rVV10 gives the point defect Cl_{Se} (site 2 of 6) in HfZrTaSe6 in P3m1 (1 in every 24 substituted) a DOS within ~0.4 eV of EF of 0.368 states/eV per atom.
PET-OMAD-S (machine-learned potential) gives a neutral Hf vacancy in Hf4NiSi in I422 (24-atom cell, from the pure elements) a defect formation enthalpy ΔHf of 2.92 eV.
HSE06 predicts that Hf2NbAl(010) in Cmcm (thickness t = 4.9 Å) (remark: doubtful: it includes the strain energy of another functional's geometry) has a surface energy σ of 2.12 J m⁻².
r2SCAN gives LaScCo2GeSi in Imm2 (remark: doubtful: the cell and its end members may not have kept one structure) a ΔH_mix relative to La2Co2GeSi (P4mm) and Sc2Co2GeSi (P4mm) of 55.08 meV atom⁻¹.